Simulation summary

ordered Cd₀.₅Zn₀.₅Te in P3m1, No. 156 by PET-OMAD-S (machine-learned potential) => volume 31 Å³/atom
W2MoO9 in P-3m1, +0.75% biaxial strain in the (0001) plane by PBEsol => volume 14 Å³/atom
half-Heusler NiScSb in F-43m by PBEsol => volume 18 Å³/atom
MnTmB₂ in Pnma, No. 62 by PBE => volume 12 Å³/atom